{"formula": "vacant O site with F introduced at the defect near the boundary between GeO2 and (001)-oriented Ge", "case": "0.4 Å from interface 1 on the amorphous GeO2 side", "xc": "DFT (r2SCAN)", "remark": "one site in one model; not checked against measurements", "defect passivation energy with chemical potentials set by F2 molecules (Fermi energy at Ge midgap, negative if exothermic) [eV]": -3.56, "energy of the passivation reaction consuming HF and liberating 1/2 H2, for a Fermi level in the middle of the Ge gap (negative values exothermic) [eV]": -0.74}
{"formula": "missing O atom with F added near the SiO2/4H-SiC(11-20) interface", "case": "0.6 Å from interface 1 on the amorphous SiO2 side", "xc": "hybrid DFT (HSE06)", "remark": "one site in one model; not checked against measurements", "defect passivation energy (products minus reactants) for a molecular F2 reservoir, with EF midway between the VBM and CBM of 4H-SiC [eV]": -3.84, "reaction energy for defect + HF → passivated defect + 1/2 H2 (negative if exothermic), Fermi level at midgap of 4H-SiC [eV]": -0.93}
{"formula": "an N vacancy with added F near the interface of Si3N4 on the polar faces of Al0.25Ga0.75N", "case": "3.9 Å into the Al0.25Ga0.75N from interface 1, the metal face, (0001), of Al0.25Ga0.75N against Si3N4", "xc": "hybrid DFT (HSE06)", "remark": "one site in one model; not checked against measurements", "defect passivation energy with a reservoir of F2 molecules and a mid-gap Fermi level in Al0.25Ga0.75N (negative for an exothermic reaction) [eV]": -4.15, "passivation energy E_pass (HF in, 1/2 H2 out, negative = exothermic) at midgap Fermi level of Al0.25Ga0.75N [eV]": -1.25}
{"formula": "nitrogen vacancy with an added fluorine atom near the interface of Al2SiO5 deposited on GaN(0001)", "case": "interface 1 (Al2SiO5 on Ga-polar GaN(0001)), 1.5 Å into the GaN", "xc": "hybrid DFT (HSE06)", "remark": "one site in one model; the defect moves or rebonds away from this site; includes a wider rearrangement of the stack; not checked against measurements", "defect passivation energy with a reservoir of F2 molecules and a mid-gap Fermi level in GaN (negative for an exothermic reaction) [eV]": -2.23, "passivation energy E_pass (HF in, 1/2 H2 out, negative = exothermic) at midgap Fermi level of GaN [eV]": 0.68}
{"formula": "N dangling bond (backed by three Si) with added F near the interface of Si3N4 on Si(111)", "case": "5.1 Å from interface 1 on the amorphous Si3N4 side", "xc": "DFT (r2SCAN)", "remark": "one site in one model; the site was built around H, so may be tight; a lower structure may be missing; not checked against measurements", "defect passivation energy with chemical potentials set by F2 molecules (Fermi energy at Si midgap, negative if exothermic) [eV]": 0.65, "energy of the passivation reaction consuming HF and liberating 1/2 H2, for a Fermi level in the middle of the Si gap (negative values exothermic) [eV]": 3.46}
{"formula": "•N≡Ga3 dangling bond with an added F, near the interface of Al2O3 on Al0.25Ga0.75N(0001)", "case": "interface 2 (Al2O3 on N-polar Al0.25Ga0.75N(000-1)), 1.2 Å into the Al0.25Ga0.75N", "xc": "hybrid DFT (HSE06)", "remark": "one site in one model; the site was built around H, so may be tight; a lower structure may be missing; the passivant doesn't stay bonded at the defect; the defect moves or rebonds away from this site; its depth differs with its charge; not checked against measurements", "defect passivation energy with a reservoir of F2 molecules and a mid-gap Fermi level in Al0.25Ga0.75N (negative for an exothermic reaction) [eV]": -2.09, "passivation energy E_pass (HF in, 1/2 H2 out, negative = exothermic) at midgap Fermi level of Al0.25Ga0.75N [eV]": 0.81}